Computed values

- Hf segregant at the Ta-terminated Cu(111)/WC-type TaN(0001) coincidence interface, most stable site, one solute atom per 0.66 nm², matched at 4:3 surface cells, rotated by 30°, TaN strained by -0.6% and -0.6%: r2SCAN meta-GGA (remark: an idealized interface, with no sites tried inside the TaN) shortest Hf–Cu interatomic distance involving the solute 2.51 Å, shortest Hf–Ta interatomic distance involving the solute 2.69 Å, Q_Bader(Hf solute) 1.37 e, on-site moment of the Hf solute by Hirshfeld population analysis 0.00 μB, Voronoi volume V_V of solute Hf 14.1 Å³